Calculated properties

[DFT-r2SCAN] silver at the Σ9 (221)[1-10] symmetric tilt grain boundary in fcc rhodium, substituting on the most open Rh site, one solute atom per 0.87 nm² (remark: this method missed its lab check): segregation energy ΔE_seg from a bulk Rh substitutional site (negative if bound) = -0.26 eV